Calculated properties

[r2SCAN] Sr2Au3Ga4Bi (space group P-4m2, no. 115): plasma frequency = 4.13 eV, v_F,rms = 6.73 ×10⁵ m/s, interconnect figure of merit ρλ = 20.3 ×10⁻¹⁶ Ω m², plasma frequency along the direction where it is lowest = 2.62 eV, largest intraband plasma frequency = 4.70 eV, resistivity scaling figure of merit ρλ for the best axis = 15.9 ×10⁻¹⁶ Ω m²
[r2SCAN+U] RbMn(NO2)3 (space group R3, no. 146): conduction-band effective mass parallel to the ab plane = 10 m0, electron effective mass m_e* along the c direction = 12 m0
[r2SCAN] Y3Ir2Zn (space group P4/mmm): yttrium 4d density of states at the Fermi energy per eV per yttrium atom = 0.42, iridium 5d density of states at the Fermi energy per eV per iridium atom = 0.57, zinc 3d density of states at the Fermi energy per eV per zinc atom = 0.010
[r2SCAN] Ti4SnC2S (space group P-6m2, no. 187): magnitude of the S quadrupole coupling constant = 3.70 MHz, highest zero-field quadrupole resonance frequency of the S nuclei = 1.85 MHz
[r2SCAN] Sc3Zr3MnAs2 (space group P-62m, no. 189): magnitude of the Zr quadrupole coupling constant = 18.5 MHz, highest zero-field quadrupole resonance frequency of the Zr nuclei = 5.53 MHz, EFG tensor eigenvalue V_zz for Mn = 4.36 ×10²¹ V/m², EFG asymmetry (Mn) = 0.00, magnitude of the Mn quadrupole coupling constant = 34.8 MHz, highest zero-field quadrupole resonance frequency of the Mn nuclei = 10.4 MHz
[r2SCAN+rVV10] CH7NO (space group Pbca, no. 61): splitting of the top two valence bands = 0.00 eV
[r2SCAN+rVV10] Ba6BiP2I3 (space group C2/m, no. 12): ΔH_f = -1.66 eV atom⁻¹
[r2SCAN] LiScSiO4 (space group Pnma): bulk modulus B_0 = 113 GPa [experiment: bulk modulus = 118 GPa (olivine, single crystal, 300 K, isothermal, K' fixed at 4, high-pressure X-ray diffraction)]